First-principles data

Calculations on one added water molecule (whole or as two hydroxyls) in amorphous Ga-Zn oxide (Ga:Zn = 1:2) (at a site beside a void where it rests at charge 0 as two hydroxyls, with O bonded to Ga at 1.98 Å, Zn at 2.06 Å, Zn at 2.11 Å, and O bonded to Zn at 2.03 Å, Zn at 2.08 Å, Zn at 2.09 Å) with DFT-r2SCAN (remark: a learned potential made the glass; not checked against measurements, and a related check on crystals missed; one site in one model) yield a dissociation energy ΔE_diss (intact molecule → two hydroxyls) of -0.51 eV.